Computed values

We ran r2SCAN+rVV10 on initially clean monoclinic HfO2(-111) with 1.5 HBr per nm² adsorbed (1.31 nm² supercell) (remark: from a provisional projection) and found that its pre-modification mean ICOHP of the back bonds to Hf that survive, at surface O that becomes bonded to 1 added H is -7.00 eV and its mean ICOHP of the intact O–Hf back bonds after modification, for surface O bonded to 1 added H is -4.32 eV.